HSE predicts that Mg on Hf's site next to Sn on Hf's site in monoclinic HfO2 (P21/c) (remark: the host may rearrange around Mg_Hf–Sn_Hf(+1); a lower state of Mg_Hf–Sn_Hf(+1) may be missing; the host may rearrange around Mg_Hf(+1)) has an association energy for Mg_Hf¹⁺ + Sn_Hf⁰ ⇌ (Mg_Hf-Sn_Hf)¹⁺ (positive = bound) of 0.31 eV.